PET-OMat-S (machine-learned potential) predicts that HfMoN$_2$ [P-3m1] has an elastic modulus C$_{44}$ of 191.5 GPa, a ν$_H$ of 0.261, a longitudinal sound velocity v$_l$ (polycrystalline) of 6.502 km/s, a polycrystalline transverse sound velocity of 3.696 km/s and a Debye temperature from elastic constants of 549.3 K.